beta-Si₃N₄, complex formed by a Ti-for-Si substitution and H in an interstitial position, charge 0, spin 1/2, about Cs symmetry, nucleus: Ti with 5 N at 1.91 to 2.54 Å and 1 H at 2.32 Å, part of the defect and with the most spin by r²SCAN on HSE06 geometries → net unpaired spin inside the atomic Voronoi polyhedron 0.835 electrons
monoclinic HfO₂, S-for-O substitution, charge -1, spin 1/2, on the O site with 3 Hf at a mean 2.08 Å, about C1 symmetry, nucleus: Hf with 7 O at 2.05 to 2.26 Å, 5.58 Å from the atom with the most spin by HSE06 → net unpaired spin inside the atomic Voronoi polyhedron 0.006 electrons, N_d↑ − N_d↓ in the atom's PAW sphere 0.005 electrons
4H-SiC (space group P6₃mc, No. 186), complex formed by a Ti-for-Si substitution and a vacant C site, 4H polytype, charge +1, spin 1/2, on the hexagonal site of C and the quasi-cubic site of Si, about Cs symmetry, nucleus: Si with 3 C at 1.86 to 1.87 Å, 2.82 Å from the atom with the most spin by DD-PBE0 on HSE06 geometries → net unpaired spin inside the atomic Voronoi polyhedron 0.171 electrons
Si, complex formed by Au on a lattice site and F in an interstitial position, charge +1, spin 1/2, about Cs symmetry, nucleus: Si with 4 Si at 2.34 to 2.36 Å, 5.79 Å from the atom with the most spin by HSE06 → net unpaired spin inside the atomic Voronoi polyhedron 0.019 electrons, integrated s spin density inside the atomic PAW sphere 0.002 electrons, p contribution to the site's PAW-sphere spin magnetisation 0.006 electrons, N_d↑ − N_d↓ in the atom's PAW sphere 0.001 electrons
ordered Hf₀.₅Zr₀.₅O₂ (space group Pc, No. 7), N in an interstitial position, polar orthorhombic phase, Hf and Zr in alternate (001) planes, charge 0, spin 1/2, about C1 symmetry, nucleus: O with 2 Zr at 2.01 to 2.22 Å and 1 Hf at 2.14 Å, 2.53 Å from the atom with the most spin by r²SCAN on HSE06 geometries → net unpaired spin inside the atomic Voronoi polyhedron 0.031 electrons
zincblende Si₀.₅Ge₀.₅, Cu in an interstitial position, an ordered alloy, charge 0, spin 1/2, about Td symmetry, nucleus: Ge with 4 Si at 2.40 to 2.41 Å, 4.86 Å from the atom with the most spin, mean of 4 alike by DD-PBE0 on HSE06 geometries (remark: probably depends on the cell's size) → net unpaired spin inside the atomic Voronoi polyhedron 0.023 electrons
alpha-quartz SiO₂, C-for-Si substitution, charge +1, spin 1/2, about C1 symmetry, nucleus: Si with 4 O at 1.61 to 1.62 Å, 3.49 Å from the atom with the most spin by DD-PBE0 on HSE06 geometries → net unpaired spin inside the atomic Voronoi polyhedron 0.000 electrons
anatase (TiO₂), Cu-for-Ti substitution, charge +2, spin 5/2, about Cs symmetry, nucleus: Cu with 6 O at 1.93 to 2.01 Å, part of the defect and with the most spin by DD-PBE0 on HSE06 geometries (remark: a lower, rearranged state exists) → net unpaired spin inside the atomic Voronoi polyhedron 1.035 electrons
InGaZnO₄ (space group P2/m, No. 10), complex formed by a Hf-for-In substitution and a vacant Zn site, Ga and Zn ordered in rows, charge 0, spin 1/2, on the In site with 6 O at a mean 2.19 Å, about C1 symmetry, nucleus: In with 6 O at 2.11 to 2.24 Å, 4.75 Å from the atom with the most spin by DD-PBE0 on HSE06 geometries (remark: this charge is never the stable one) → net unpaired spin inside the atomic Voronoi polyhedron 0.000 electrons
GaAs, Ga antisite on the As site, charge -1, spin 1/2, about C3v symmetry, nucleus: Ga with 4 As at 2.46 Å, 6.23 Å from the atom with the most spin, mean of 3 alike by HSE06 → net unpaired spin inside the atomic Voronoi polyhedron 0.018 electrons, integrated s spin density inside the atomic PAW sphere 0.003 electrons, p contribution to the site's PAW-sphere spin magnetisation 0.012 electrons, N_d↑ − N_d↓ in the atom's PAW sphere 0.003 electrons
hafnon (HfSiO₄), oxygen divacancy, charge +1, spin 1/2, about C2v symmetry, nucleus: Hf with 6 O at 2.09 to 2.21 Å, 2.93 Å from the atom with the most spin by DD-PBE0 on HSE06 geometries → net unpaired spin inside the atomic Voronoi polyhedron 0.095 electrons